First-principles data

Within optB86b-vdW, ordered Bi₃SbSe₀.₅S₀.₅Te₅ in P1, #1 (remark: doubtful: it includes the strain energy of another functional's geometry) is found to have a Bi₃SbSeTe₅–Bi₃SbSTe₅ mixing energy (Cm endmembers as reference) of 0.049 meV/atom.